{"compound": "BN", "space_group": "F-43m, no. 216", "system": "Bi substituting for N at the (111) coherent twin boundary, a rotation twin, charge 0", "method": "PBEsol on r2SCAN geometries", "remark": "not checked against measurements", "E_seg at the site nearest the fault plane, negative for binding [eV]": -0.416}